DFT results

* rhombohedral Ba1 O6 Sc2 Ti1 (No. 155): DFT (PBE) electron effective mass m* 1.07 mₑ
* orthorhombic Ir1 O4 Rh1 (No. 65), +0.8% uniaxial strain along [001]: r2SCAN meta-GGA calculated energy band gap 0.0 eV
* orthorhombic Al1 W3 (No. 71): DFT-LDA density of electronic states g(E) within roughly 0.2 eV on either side of the Fermi level 0.681 states/eV per atom, avg. Fermi velocity vF 3.969 10⁵ m/s
* trigonal Cd3 Mg1 O6 Zn2 (No. 157): r2SCAN meta-GGA electron effective mass m* 0.17 mₑ